First-principles data

compound; system; theory; remark; gas permeation barrier, taken as the maximum insertion energy along the easiest path through the glass with respect to the free gas [eV]; Ea for diffusion (highest transition state on the easiest route through the glass vs. the most stable site) [eV]
densified glassy SiO₂; one Ar atom, diffusion bottleneck of a single cell, in an Si8O8 ring, centered 1.9 Å from the closest atom of the guest-free glass, closest contact d(Ar–O) = 2.49 Å; r2SCAN on r2SCAN+rVV10 geometries; "not checked against measurements; the glass is a bond-switching model"; 1.82; 1.83
porous methylated silica glass (SiCOH) containing two CH3 groups per three Si (modeled by Si₂₇C₁₈O₄₅H₅₄); one CO2 molecule, at the bottleneck of one simulation cell, centered 2.39 Å from the nearest atom of the unperturbed glass, shortest guest–host contact O···H 2.54 Å; r2SCAN on r2SCAN+rVV10 geometries; "not checked against measurements; the glass is a bond-switching model; the gas only turns or shifts at the saddle; a lower path may be missing; the top is approximate, as no saddle converged"; -0.04; 0.14